DFT results

Calculations on a neutral Pd-on-Sr antisite defect (16-fold site) in Sr3Pd8Au (space group C2/m) (calculated in a cell of 36 atoms) with HSE06 yield a near-Fermi-level density of states (DOS, window half-width ≈ 0.4 eV) of 0.512 states/eV per atom.

With HISS, we obtain for a neutral Cu vacancy (site 3 of 3) in Sr2Cu4GeAs3 (space group P-4m2) (calculated in a cell of 30 atoms) a near-Fermi-level density of states (DOS, window half-width ≈ 0.4 eV) of 0.259 states/eV per atom.

Calculations on Al at the Ga position in Y5Ru2Ga (space group Fmmm) (1 of 4 replaced) with PBEsol yield a near-Fermi-level density of states (DOS, window half-width ≈ 0.4 eV) of 0.783 states/eV per atom.

With r2SCAN, we obtain for a neutral Nb vacancy (next to 5 Nb and 3 Rh) in Nb4Rh (space group R-3m) (calculated in a cell of 35 atoms) a near-Fermi-level density of states (DOS, window half-width ≈ 0.4 eV) of 0.864 states/eV per atom.

With PBEsol, we obtain for Zn at the Ni position (next to 6 Co and 6 Ni) in Co3Ni3Cu4 (space group P3m1) (11.1% Zn-doped) a near-Fermi-level density of states (DOS, window half-width ≈ 0.4 eV) of 0.848 states/eV per atom, a spin polarisation in the vicinity of the Fermi level of -41.74 %, a cell spin magnetic moment of 16.77 μ_B and a largest local spin magnetic moment μ_spin of 1.637 μ_B.

Calculations on Sb at the Ga position in V2GaC MAX phase (1 of 8 replaced) with HSE06 yield a near-Fermi-level density of states (DOS, window half-width ≈ 0.4 eV) of 0.419 states/eV per atom.

With r²SCAN-L, we obtain for Ga3BiSb2Se6Te3 (space group P31m) a near-Fermi-level density of states (DOS, window half-width ≈ 0.4 eV) of 0.124 states/eV per atom.

With HSE06, we obtain for Sc at the Ti position (next to 4 Pd and 4 Ti) in Ti2PdZn (space group F-43m) (1 of 16 replaced) a near-Fermi-level density of states (DOS, window half-width ≈ 0.4 eV) of 0.521 states/eV per atom, a spin polarisation in the vicinity of the Fermi level of 27.79 %, a cell spin magnetic moment of 19.15 μ_B and a largest local spin magnetic moment μ_spin of 1.423 μ_B.

With PBEsol, we obtain for La4Fe3CoSn4N4 (space group I-42m) a near-Fermi-level density of states (DOS, window half-width ≈ 0.4 eV) of 0.582 states/eV per atom, a spin polarisation in the vicinity of the Fermi level of -36.63 %, a largest local spin magnetic moment μ_spin of 2.141 μ_B and an E_mix (ref. LaCoSnN and LaFeSnN, both P4/nmm) of 10.36 meV atom⁻¹.

With PBEsol, we obtain for Pt7Cu5 (space group Pmm2) a near-Fermi-level density of states (DOS, window half-width ≈ 0.4 eV) of 0.765 states/eV per atom.

Calculations on Pd3Bi2MnO8 (space group P-1) with r2SCAN yield a near-Fermi-level density of states (DOS, window half-width ≈ 0.4 eV) of 0.166 states/eV per atom, a spin polarisation in the vicinity of the Fermi level of 13.85 % and a largest local spin magnetic moment μ_spin of 2.716 μ_B.

With MS0, we obtain for GeSi7C7Sn (space group Pmm2) a near-Fermi-level density of states (DOS, window half-width ≈ 0.4 eV) of 0.078 states/eV per atom.

Calculations on Pb at the Mn position in MnAl12 (space group Im-3) (1 of 4 replaced) with PBEsol yield a near-Fermi-level density of states (DOS, window half-width ≈ 0.4 eV) of 0.382 states/eV per atom.

Calculations on B substituting for N (site 2 of 2) in gamma-Nb4N3 (space group I4/mmm) (1 in 15) with r2SCAN yield a near-Fermi-level density of states (DOS, window half-width ≈ 0.4 eV) of 0.407 states/eV per atom.

Calculations on a neutral P-on-Ru antisite defect in TaRuP (space group Pnma) (calculated in a cell of 24 atoms) with r²SCAN+SOC yield a near-Fermi-level density of states (DOS, window half-width ≈ 0.4 eV) of 0.421 states/eV per atom.

With MS-B86bl, we obtain for Ta at the Zr position (site 1 of 2) in Zr3Ir2NiZnAl2 (space group Cm) (1 of 9 replaced) a near-Fermi-level density of states (DOS, window half-width ≈ 0.4 eV) of 0.532 states/eV per atom.

With HSE06, we obtain for GaAl6P3As4 (space group C2/m) a near-Fermi-level density of states (DOS, window half-width ≈ 0.4 eV) of 0.304 states/eV per atom.

With PBEsol, we obtain for Ti at the Nb position in Nb6MoRu (space group Pm-3) (1 of 24 replaced) a near-Fermi-level density of states (DOS, window half-width ≈ 0.4 eV) of 1.005 states/eV per atom.

With optB86b-vdW, we obtain for a neutral Ir vacancy (site 4 of 4) in V2Ir9Cu (space group P4/mmm) (calculated in a cell of 48 atoms) a near-Fermi-level density of states (DOS, window half-width ≈ 0.4 eV) of 0.819 states/eV per atom.

With HSE06, we obtain for Zr at the Ti position in Hf3TiC4 (space group C2/m) (1 of 6 replaced) a near-Fermi-level density of states (DOS, window half-width ≈ 0.4 eV) of 0.102 states/eV per atom.

Calculations on Na at the Zr position (14-fold site) in Zr3Pt5 (space group P4/mmm) (1 of 12 replaced) with HISS yield a near-Fermi-level density of states (DOS, window half-width ≈ 0.4 eV) of 0.381 states/eV per atom.

Calculations on Ba3Sr (space group P-6m2) with PBEsol yield a near-Fermi-level density of states (DOS, window half-width ≈ 0.4 eV) of 1.628 states/eV per atom.

With r²SCAN+D3(BJ), we obtain for Li2IrBr2Cl4 (space group P-1) a near-Fermi-level density of states (DOS, window half-width ≈ 0.4 eV) of 0.641 states/eV per atom and an E_mix (ref. Li2IrCl6 and Li2IrBr6, both R-3) of 2.495 meV atom⁻¹.

Calculations on Ca at the Pt position in Cr3Si-type Nb3Pt (1 of 8 replaced) with HSE06 yield a near-Fermi-level density of states (DOS, window half-width ≈ 0.4 eV) of 0.756 states/eV per atom.